First-principles data

SOCl2 (space group #11), 1 GPa | r²SCAN+D3(BJ) | mean atomic volume: 22.2 Å³/atom
Y6SbO12 (space group #148) | HSE06 | mean atomic volume: 13.5 Å³/atom
Mg2HgZnTe4 (space group #160) | r2SCAN | minimum optical phonon frequency ω_min at the Γ point (imaginary modes negative): 20.26 cm-1 | κ_L perpendicular to c at room temperature: 2.928 W/m·K
BaBiSbO6 (space group P312), on the lattice of BaBiAsO6 | PBEsol | minimum optical phonon frequency ω_min at the Γ point (imaginary modes negative): 100.3 cm-1 | average electronic part of the relative permittivity: 3.896 | zero-frequency electronic refractive index (directional average): 1.974 | refractive index difference n_e − n_o: -0.191
Co2ZnGe2 (space group #164) | HISS (remark: without LO-TO splitting) | maximum zone-center phonon frequency (no LO-TO splitting): 315 cm-1
TiNb2Si2 (space group #127) | r2SCAN | electronic density of states near the Fermi level (within about 0.2 eV): 0.254 states/eV per atom
GaAl4N5 (space group #87) | r2SCAN (remark: without LO-TO splitting) | maximum zone-center phonon frequency (no LO-TO splitting): 718 cm-1
MgP (space group #139) | HSE06 | calculated lowest direct band-gap energy E_dir: 1.063 eV
CsAgHfF6 (space group #149) | PBEsol | shear modulus (VRH average): 5.68 GPa | aggregate Young's modulus Y (VRH): 15.59 GPa | C11: 35.48 GPa | C12: 27.01 GPa | C13: 14.06 GPa
YScAl2N4 (space group #99) | PBEsol | ΔE_f: -1.44 eV/atom
GaGe2Sb (space group #122), 1.5 GPa | PBEsol (remark: without LO-TO splitting) | maximum zone-center phonon frequency (no LO-TO splitting): 280 cm-1
MgZr (space group #164) | r2SCAN | out-of-plane (c-axis) ρλ product: 30.23 10⁻¹⁶ Ω m²
Rb2K2Sr3CaBi4 (space group #42) | PBEsol | calculated bandgap energy: 0.71 eV
CaMg5Se6 (space group #12), under biaxial strain of +1% in the (100) plane | r²SCAN+rVV10 | mean atomic volume: 21.5 Å³/atom
CaLa2Au (space group #166) | MS-PBEl | electronic density of states near the Fermi level (within about 0.2 eV): 1.333 states/eV per atom | mean magnitude of the group velocity on the Fermi surface: 2.107 10⁵ m/s
NbW3Ru2C3 (space group #156) | revTPSS | electronic density of states near the Fermi level (within about 0.2 eV): 0.635 states/eV per atom
Co4NiPd3Si4 (space group #121) | LDA | net spin moment: 0.04 μB/atom
Sr2Sn4Te5S (space group #12) | r2SCAN | mean atomic volume: 32.9 Å³/atom
Ga3AlN4 (space group #121), under biaxial strain of -1.2% in the (001) plane | r2SCAN | mean atomic volume: 11.0 Å³/atom
CaPtAl3 (space group #107) | r2SCAN | mean atomic volume: 19.6 Å³/atom
Cd3In2GaP3Se3 (space group Cm) | HISS+SOC | minimum optical phonon frequency ω_min at the Γ point (imaginary modes negative): 50.69 cm-1
Mg3Ti3In2 (space group #38) | PET-OMat-S (machine-learned potential) | ΔE_f: -0.02 eV/atom
TaNb3N4 (space group #8) | r²SCAN+rVV10 (remark: doubtful) | direction-averaged hole mass m_h (harmonic mean): 0.188 mₑ
CoGe2 (space group #225), fixed CoSi2 cell | PBEsol | electronic density of states near the Fermi level (within about 0.2 eV): 0.388 states/eV per atom | mean magnitude of the group velocity on the Fermi surface: 7.055 10⁵ m/s | maximum local spin moment: 0.000 μ_B